Calculated properties

A 2D sheet of Bi$_4$Sb$_2$Se$_9$ was studied in PBE+D3(BJ), where its ionization energy equals 5.60 eV.